DFT results

We ran hybrid DFT (HSE06) on the (100) surface plane of CdPb4S3Se2 (#107) (film 8.4 angstroms in thickness) and found that its electron affinity is 3.2 eV.